Within r2SCAN ΔSCF on r2SCAN+rVV10 geometries, a surface Al atom (bonded to 3 O, and to O of the adsorbate; 0.6 Å below the adsorbate-free surface's top heavy atom) beside reacted EtOH (split into C2H5O (on Al) and H (on O)) on bare a-Al2O3 surface (surface concentration Γ = 0.90 nm⁻²) (remark: one small patch, and a learned potential made the glass; other products may be lower) is found to have a core-level Al 2p3/2 binding-energy shift (relative to the substrate's own line) of -0.05 eV, an initial-state part of the Al 2p3/2 shift (relative to the substrate's own line) of -0.34 eV and a final-state (screening) part of the Al 2p3/2 shift (relative to the substrate's own line) of 0.29 eV.

the second transition state in the aqueous oxidation of the Si-Si bond of SiF3-SiH3 (a cluster model of silicon) by HO2⁻ (3 further explicit waters, etchant at 1 mol/L, multistep oxidation; at this point: Si-O forms and 3 H transfers) was studied in ωB97M-V/SMD//B3LYP-D4, where its Si-Si Wiberg bond order (bond to the leaving group) equals 0.79, its intrinsic atomic orbital charge on the central Si equals 1.63 e, its intrinsic atomic orbital charge on the leaving Si equals 0.19 e and its Si-O Wiberg bond order (forming bond) equals 0.45.

The band of the Mo-O stretch of O bonded to Mo (one mode per cell) at the reacting site after the step O-H* + MoO2Cl2 → O-MoO2Cl* + HCl on hydroxylated hexagonal La2O3(0001), with 10.0 OH per nm² (1.2 nm² cell) was studied in DFT-PBEsol (remark: one of several forms of this termination; the product may have lower forms), where its mean length of the stretching bonds equals 1.702 Å.

Within r2SCAN+rVV10//rev-vdW-DF2, the reaction Ni(Cp)* + H* → Ni* + CpH* on Ni/Si-terminated NiSi(010) (axes b < a < c) (remark: the same calculation in rev-vdW-DF2 missed its lab check; the surface itself rearranges; the saddle is only one stage's, and another may be higher; DFT didn't follow the whole path) is found to have an activation barrier from the separately adsorbed reactants of 0.99 eV.

Within DFT-r2SCAN, Ga-on-As antisite at the Ga core of a Lomer dislocation in GaAs (F-43m) (Burgers vector 1/2⟨110⟩, line along ⟨110⟩, glide plane (001), core structure: 5/7 ring, one defect per 16.0 Å of line) (remark: the crystal between the cell's cores is strongly sheared) is found to have a distance from Ga to its nearest atom (in the bulk, charge -1) of 2.38 Å, a Löwdin charge of Ga (in the bulk, charge -1) of -0.25 e and a Hirshfeld moment of Ga (in the bulk, charge -1) of 0.20 μB.

Sn_2 on F-terminated TiN(111), F filling every site of the next N layer (lowest-energy structure lying parallel to the surface) was studied in r2SCAN+rVV10 (remark: an idealized termination), where its shortest Sn-Sn distance within the cluster equals 2.76 Å, its shortest distance to a surface F atom equals 3.13 Å, its net Bader charge on the cluster equals 0.12 e, its net Hirshfeld spin moment on the cluster equals 1.8 μB and its adhesion energy against the free cluster frozen in this shape (positive if bound) equals 0.32 eV.

Within ωB97M-V/SMD//B3LYP-D4, the second transition state in the aqueous cleavage of the Si-Si bond of Si(OH)3-SiH2CH3 (a cluster model of carbon-doped silicon) by HF2⁻ (3 further explicit waters, etchant at 1 mol/L, associative path; at this point: Si-Si breaks and H transfer) is found to have a Si-Si Wiberg bond order (bond to the leaving group) of 0.15, an intrinsic atomic orbital charge on the central Si of 1.95 e and an intrinsic atomic orbital charge on the leaving Si of -0.04 e.

Within DFT-r2SCAN, an O atom (bonded to 1 In and 2 Ga; 3.23 Å from the defect) at an O vacancy (charge +2; the missing O was bonded to 1 In and 2 Ga; nearest metals Ga at 2.4 Å, Ga at 2.6 Å, In at 2.6 Å, In at 3.0 Å and Ga at 3.1 Å) in amorphous In-Ga oxide (In:Ga = 1:5) (remark: not checked against measurements; a learned potential made the glass; includes a lasting rearrangement of the glass; without the cell's charged background, about 0.2 eV higher per unit of positive charge; with the core hole its sign may differ) is found to have an initial-state O 1s binding-energy shift (relative to its element's mean in the defect-free film) of -0.14 eV and an initial-state O 1s binding-energy shift (relative to the same atom without the defect) of 0.21 eV.